First-principles data

formula  symmetry  functional  remark  formation energy from the elements [eV per atom]
tetragonal CrRu5Al4  P4/mmm  r2SCAN  -  -0.6
trigonal Co7Pd2Ni5  P3m1  HSE06  doubtful: it includes the strain energy of another functional's geometry  0.0
rhombohedral KRhSe2  R3m  SevenNet-l3i5 (machine-learned potential)  -  -0.7
orthorhombic V5MnRu6  Cmmm  r2SCAN  not the ground state; doubtful: it includes the strain energy of another functional's geometry  -0.3
Tl2VF6  Fm-3m  PBEsol  -  -2.4
Sc4SiPS2  I-4m2  MACE-MPA-0 (machine-learned potential)  -  -1.5
rhombohedral Cr2AlC  R3m  PET-OMat-S (machine-learned potential)  -  -0.2
tetragonal Cu2CrSe4  P-42m  rev-vdW-DF2  -  -0.2
tetragonal YGa6  P4/nbm  HSE06  doubtful: it includes the strain energy of another functional's geometry  -0.4
orthorhombic Ru2Ni3Al2Si3  Amm2  revTPSS  doubtful: it includes the strain energy of another functional's geometry  -0.7
benitoite-type BaSi4O9  -  PBEsol  -  -3.0
AuBi  Fm-3m  r2SCAN+SOC  -  0.1